Simulation summary

formula & case & functional & remark & result \\
\hline
Si–N bond cleavage in Si(CH3)2(NH2)-NHSiH3 (a cluster model of SiCN) by OH⁻ in aqueous solution & associative attack at 1 molar etchant, with 3 more water molecules included explicitly & ωB97M-V/C-PCM//B3LYP-D4 & this method missed its lab check; the change with temperature is unreliable; ωB97M-V's Si-N barriers are far below those from measured etch rates & log10 of the Eyring rate per bond in s⁻¹ (80 °C, 1 mol/L of etchant) -2.6 \\
Si–Ge hydrolysis (cluster: SiH3-GeH3, model for: SiGe, reagent and solvent: water) & neat H₂O, direct path not via an adduct, 3 added explicit H₂O & PBE0-D3(BJ)/SMD//B3LYP-D4 & this method missed its lab check; the change with temperature is unreliable; ωB97M-V's barriers for Ge and SiGe are far above those from measured etch rates & log10 of the Eyring rate per bond in s⁻¹ (80 °C, in pure water) -3.2; log10 of the Eyring rate per bond in s⁻¹ (160 °C, in pure water) -1.6 \\
Si nitride Si-N scission by HCl (SiF3-NHSiH3 cluster, aqueous phase) & 3 more waters included explicitly, 1 mol dm⁻³ etchant with its components already associated, proceeds associatively & DLPNO-CCSD(T)/CBS//B3LYP-D4 plus ωB97M-V/SMD solvation & this method missed its lab check; the change with temperature is unreliable; ωB97M-V's Si-N barriers are far below those from measured etch rates & log10 of the Eyring rate per bond in s⁻¹ (80 °C, 1 mol/L of preassociated etchant) 4.1 \\
wet chemical oxidation of the Si-Sn bond in SiGeSn (cluster model SiF3-SnH3) by HO2⁻ in water & 3 extra explicit H2O, [etchant] = 1 M, multistep oxidation pathway & LC-ωPBE-D3(BJ)/SMD//B3LYP-D4 & this method missed its lab check; the change with temperature is unreliable; B3LYP-D4 and ωB97M-V disagree, so the saddle may be misplaced & log10 of the Eyring rate per bond in s⁻¹ (80 °C, 1 mol/L of etchant) 3.2 \\
the aqueous cleavage of the Si-O bond of Si(OH)3-OSiH3 (a cluster model of SiO2) by water & 3 further explicit waters, in pure water, associative path & LC-ωPBE-D3(BJ)/SMD//B3LYP-D4 & this method missed its lab check; the change with temperature is unreliable & log10 of the Eyring rate per bond in s⁻¹ (80 °C, in pure water) -1.3; log10 of the Eyring rate per bond in s⁻¹ (160 °C, in pure water) -0.5 \\
wet-etch step in which HF and H3O⁺ in water jointly break the Si-O bond of the SiO2 cluster model Si(OH)3-OSiH3 & 3 more waters included explicitly, 1 mol dm⁻³ etchant with its components already associated, proceeds associatively & PBE0-D3(BJ)/SMD//B3LYP-D4 & this method missed its lab check; the change with temperature is unreliable & log10 of the Eyring rate per bond in s⁻¹ (80 °C, 1 mol/L of preassociated etchant) 1.4 \\
the aqueous cleavage of the Ga-O bond of Ga(OH)2(H2O)-OGa(OH)2(H2O) (a cluster model of Ga2O3) by acetic acid & 3 further explicit waters, etchant at 1 mol/L, a path on which the metal first binds the new group & LC-ωPBE-D3(BJ)/SMD//B3LYP-D4 & this method missed its lab check; the change with temperature is unreliable; the metal has fewer neighbors than in many solids, so may react far more easily than its film; the metal may hold too few waters; ωB97M-V's barriers on metals are below measured ones; forms with a further bridge, which can be much lower, were left out & log10 of the Eyring rate per bond in s⁻¹ (80 °C, 1 mol/L of etchant) 6.6 \\
HCl-mediated Ge–O bond scission in the GeO2 model cluster Ge(OH)3-OGeH3 in water & 3 more waters included explicitly, 1 mol dm⁻³ etchant with its components already associated, proceeds associatively & ωB97M-V/C-PCM//B3LYP-D4 & this method missed its lab check; the change with temperature is unreliable & log10 of the Eyring rate per bond in s⁻¹ (80 °C, 1 mol/L of preassociated etchant) 7.8 \\
Si–N bond cleavage in Si(CH3)3-NHSiH3 (a cluster model of SiCN) by OH⁻ in aqueous solution & associative attack at 1 molar etchant, with 3 more water molecules included explicitly & LC-ωPBE-D3(BJ)/SMD//B3LYP-D4 & this method missed its lab check; the change with temperature is unreliable; ωB97M-V's Si-N barriers are far below those from measured etch rates & log10 of the Eyring rate per bond in s⁻¹ (80 °C, 1 mol/L of etchant) -3.8 \\
H3PO4-mediated Y–O bond scission in the Y2O3 model cluster YCl2(H2O)-OY(OH)2(H2O) in water & explicit solvation by 3 further H2O, 1 mol dm⁻³ etchant, mechanism in which the metal first coordinates the new ligand & ωB97M-V/C-PCM//B3LYP-D4 & this method missed its lab check; the change with temperature is unreliable; the metal has fewer neighbors than in many solids, so may react far more easily than its film; the metal may hold too few waters; ωB97M-V's barriers on metals are below measured ones; forms with a further bridge, which can be much lower, were left out & log10 of the Eyring rate per bond in s⁻¹ (80 °C, 1 mol/L of etchant) 4.9; log10 of the Eyring rate per bond in s⁻¹ (160 °C, 1 mol/L of etchant) 6.3 \\
the aqueous cleavage of the Al-O bond of Al(OH)2(H2O)-OSi(OH)3 (a cluster model of a silicate of Al) by HCl & 3 further explicit waters, etchant at 1 mol/L, its parts already together, a path on which the metal first binds the new group & LC-ωPBE-D3(BJ)/SMD//B3LYP-D4 & this method missed its lab check; the change with temperature is unreliable; the metal has fewer neighbors than in many solids, so may react far more easily than its film; the metal may hold too few waters; ωB97M-V's barriers on metals are below measured ones; forms with a further bridge, which can be much lower, were left out & log10 of the Eyring rate per bond in s⁻¹ (80 °C, 1 mol/L of preassociated etchant) 5.5 \\
HF-mediated Ga–N bond scission in the GaN model cluster Ga(OH)2(H2O)-NH2 in water & explicit solvation by 3 further H2O, 1 mol dm⁻³ etchant, mechanism in which the metal first coordinates the new ligand & r²SCAN-D4/SMD//B3LYP-D4 & this method missed its lab check; the change with temperature is unreliable; the metal has fewer neighbors than in many solids, so may react far more easily than its film; the metal may hold too few waters; ωB97M-V's barriers on metals are below measured ones & log10 of the Eyring rate per bond in s⁻¹ (80 °C, 1 mol/L of etchant) 7.1 \\
rupture of the Sn–N bond of Sn(OH)3-NHSn(OH)3 (a molecular model of the oxidised surface of tin nitride) by the HF2⁻ anion in water & explicit solvation by 3 further H2O, 1 mol dm⁻³ etchant, mechanism in which the metal first coordinates the new ligand & ωB97M-V/C-PCM//B3LYP-D4 & this method missed its lab check; the change with temperature is unreliable; the metal has fewer neighbors than in many solids, so may react far more easily than its film; the metal may hold too few waters; ωB97M-V's barriers on metals are below measured ones; forms with a further bridge, which can be much lower, were left out & log10 of the Eyring rate per bond in s⁻¹ (80 °C, 1 mol/L of etchant) 3.1 \\
aqueous cleavage of the Hf-O bond of Hf(OH)3-OY(OH)2(H2O) (a cluster model of doped or mixed HfO2) by HF2⁻ & explicit solvation by 3 further H2O, 1 mol dm⁻³ etchant, mechanism in which the metal first coordinates the new ligand & r²SCAN-D4/SMD//B3LYP-D4 & this method missed its lab check; the change with temperature is unreliable; rough, as its top isn't a saddle; the metal has fewer neighbors than in many solids, so may react far more easily than its film; the metal may hold too few waters; ωB97M-V's barriers on metals are below measured ones; forms with a further bridge, which can be much lower, were left out & log10 of the Eyring rate per bond in s⁻¹ (80 °C, 1 mol/L of etchant) 6.0 \\
aqueous cleavage of the Si-Si bond of Si(OSiH3)(SiH3)(OH)-SiH3 (a cluster model of silicon with oxygen) by water & pure water, 3 explicit water molecules added, via the associative pathway & PBE0-D3(BJ)/SMD//B3LYP-D4 & this method missed its lab check; the change with temperature is unreliable & log10 of the Eyring rate per bond in s⁻¹ (80 °C, in pure water) -0.8; log10 of the Eyring rate per bond in s⁻¹ (160 °C, in pure water) 0.1 \\
the aqueous cleavage of the Si-Si bond of Si(SiH3)(NH2)(OH)-SiH3 (a cluster model of silicon with nitrogen) by OH⁻ & 3 further explicit waters, etchant at 1 mol/L, associative path & LC-ωPBE-D3(BJ)/SMD//B3LYP-D4 & this method missed its lab check; the change with temperature is unreliable & log10 of the Eyring rate per bond in s⁻¹ (80 °C, 1 mol/L of etchant) 4.1 \\
aqueous cleavage of the Si-H bond of Si(OSiH3)2(SiH3)-H (a cluster model of silicon's native oxide) by F⁻ & associative attack at 1 molar etchant, with 3 more water molecules included explicitly & PBE0-D3(BJ)/SMD//B3LYP-D4 & this method missed its lab check; the change with temperature is unreliable & log10 of the Eyring rate per bond in s⁻¹ (80 °C, 1 mol/L of etchant) 1.5 \\
Si–O bond breaking mediated by two HF in the SiO2 model compound SiF3-OSiH3 in water & 3 more waters included explicitly, 1 mol dm⁻³ etchant with its components already associated, proceeds associatively & PBE0-D3(BJ)/SMD//B3LYP-D4 & this method missed its lab check; the change with temperature is unreliable & log10 of the Eyring rate per bond in s⁻¹ (80 °C, 1 mol/L of preassociated etchant) 5.3 \\
the aqueous oxidation of the Si-H bond of Si(BH3⁻)(SiH3)(OH)-H (a cluster model of silicon with boron) by H2O2 & 3 further explicit waters, etchant at 1 mol/L, one-step oxidation & r²SCAN-D4/SMD//B3LYP-D4 & this method missed its lab check; the change with temperature is unreliable; B3LYP-D4 and ωB97M-V disagree, so the saddle may be misplaced & log10 of the Eyring rate per bond in s⁻¹ (80 °C, 1 mol/L of etchant) 0.8 \\
Si–O bond cleavage by aqueous H2PO4⁻ in the low-k organosilicate cluster model Si(OSiH3)2(CH3)-OSiH3 & associative attack at 1 molar etchant, with 3 more water molecules included explicitly & r²SCAN-D4/SMD//B3LYP-D4 & this method missed its lab check; the change with temperature is unreliable & log10 of the Eyring rate per bond in s⁻¹ (80 °C, 1 mol/L of etchant) 0.9; log10 of the Eyring rate per bond in s⁻¹ (160 °C, 1 mol/L of etchant) 1.1 \\
aqueous cleavage of the Si-O bond of Si(C3H7)(OH)2-OSiH3 (a cluster model of a low-k film or a silane's monolayer) by water (helped by H3PO4) & associative attack at 1 molar etchant, with 3 more water molecules included explicitly & LC-ωPBE-D3(BJ)/SMD//B3LYP-D4 & this method missed its lab check; the change with temperature is unreliable & log10 of the Eyring rate per bond in s⁻¹ (80 °C, 1 mol/L of etchant) -2.2; log10 of the Eyring rate per bond in s⁻¹ (160 °C, 1 mol/L of etchant) -1.4 \\
Si(OSiH3)(GeH3)2-GeH3 + OH⁻(aq) (Si–Ge cleavage, cluster model of SiGe under native oxide) & associative attack at 1 molar etchant, with 3 more water molecules included explicitly & PBE0-D3(BJ)/SMD//B3LYP-D4 & this method missed its lab check; the change with temperature is unreliable; rough, as its top isn't a saddle; ωB97M-V's barriers for Ge and SiGe are far above those from measured etch rates & log10 of the Eyring rate per bond in s⁻¹ (80 °C, 1 mol/L of etchant) 5.5 \\
the aqueous oxidation of the Si-Si bond of SiH(OH)-SiH2 in the ring SiH(OH)(SiH2)4 (a cluster model of amorphous silicon) by H2O2 & 3 further explicit waters, etchant at 1 mol/L, multistep oxidation & LC-ωPBE-D3(BJ)/SMD//B3LYP-D4 & this method missed its lab check; the change with temperature is unreliable & log10 of the Eyring rate per bond in s⁻¹ (80 °C, 1 mol/L of etchant) -4.5 \\
aqueous-phase oxidation of Si(OH)3-SiH3 (a model cluster for silicon) by HO2⁻ at the Si-Si bond & 1 mol L⁻¹ etchant, stepwise oxidation mechanism, no extra explicit waters & DLPNO-CCSD(T)/CBS//B3LYP-D4 plus ωB97M-V/SMD solvation & this method missed its lab check; the change with temperature is unreliable; with so few waters the separated reactants lie too high, so the etchant seems too reactive & log10 of the Eyring rate per bond in s⁻¹ (80 °C, 1 mol/L of etchant) 7.6 \\
aqueous cleavage of the B-O bond of B(OH)2-OSi(OH)3 (a cluster model of borosilicate glass) by H2O2 (keeping its O-O bond) & associative attack at 1 molar etchant, with 3 more water molecules included explicitly & PBE0-D3(BJ)/SMD//B3LYP-D4 & this method missed its lab check; the change with temperature is unreliable & log10 of the Eyring rate per bond in s⁻¹ (80 °C, 1 mol/L of etchant) 2.7 \\
aqueous-phase oxidation of SiH(OH)2-SiH3 (a model cluster for silicon) by HO2⁻ at the Si-Si bond & 3 extra explicit H2O, [etchant] = 1 M, multistep oxidation pathway & DLPNO-CCSD(T)/CBS//B3LYP-D4 plus ωB97M-V/SMD solvation & this method missed its lab check; the change with temperature is unreliable & log10 of the Eyring rate per bond in s⁻¹ (80 °C, 1 mol/L of etchant) 8.1 \\
the aqueous cleavage of the Si-O bond of Si(OH)3-OSiF3 (a cluster model of SiO2) by HF & 3 further explicit waters, etchant at 1 mol/L, associative path & LC-ωPBE-D3(BJ)/SMD//B3LYP-D4 & this method missed its lab check; the change with temperature is unreliable & log10 of the Eyring rate per bond in s⁻¹ (80 °C, 1 mol/L of etchant) 4.3 \\
scission of the Si-N bond of SiF3-NHSiH3 (a Si3N4 model cluster) by HF2⁻ in aqueous solution & no further explicit waters, etchant at 1 mol/L, associative path & PBE0-D3(BJ)/SMD//B3LYP-D4 & this method missed its lab check; the change with temperature is unreliable; with so few waters the separated reactants lie too high, so the etchant seems too reactive; ωB97M-V's Si-N barriers are far below those from measured etch rates & log10 of the Eyring rate per bond in s⁻¹ (80 °C, 1 mol/L of etchant) 7.0 \\
the aqueous cleavage of the Si-Ge bond of SiH(SiH3)2-GeH3 (a cluster model of SiGe) by HF2⁻ & 3 further explicit waters, etchant at 1 mol/L, associative path & LC-ωPBE-D3(BJ)/SMD//B3LYP-D4 & this method missed its lab check; the change with temperature is unreliable; a lower path may exist; ωB97M-V's barriers for Ge and SiGe are far above those from measured etch rates & log10 of the Eyring rate per bond in s⁻¹ (80 °C, 1 mol/L of etchant) -7.5 \\
Si-O scission by H3PO4 (aqueous, HSQ cluster model SiH(OSiH3)2-OSiH3) & associative attack at 1 molar etchant, with 3 more water molecules included explicitly & r²SCAN-D4/SMD//B3LYP-D4 & this method missed its lab check; the change with temperature is unreliable & log10 of the Eyring rate per bond in s⁻¹ (80 °C, 1 mol/L of etchant) 0.6; log10 of the Eyring rate per bond in s⁻¹ (160 °C, 1 mol/L of etchant) 0.7 \\
the aqueous cleavage of the Si-Si bond of SiH2(OH)-SiH3 (a cluster model of silicon) by F⁻ & 3 further explicit waters, etchant at 1 mol/L, associative path & r²SCAN-D4/SMD//B3LYP-D4 & this method missed its lab check; the change with temperature is unreliable & log10 of the Eyring rate per bond in s⁻¹ (80 °C, 1 mol/L of etchant) 4.4 \\
H3O⁺-assisted hydrolytic Si–C bond rupture in aqueous medium (Si(CH2SiH3)2(OH)-CH2SiH3 cluster for SiC or SiCO) & 3 more waters included explicitly, 1 mol dm⁻³ etchant, proceeds dissociatively & LC-ωPBE-D3(BJ)/SMD//B3LYP-D4 & this method missed its lab check; the change with temperature is unreliable; probably too high, as the hydronium must stay beside the bond & log10 of the Eyring rate per bond in s⁻¹ (80 °C, 1 mol/L of etchant) -12.2; log10 of the Eyring rate per bond in s⁻¹ (160 °C, 1 mol/L of etchant) -9.4 \\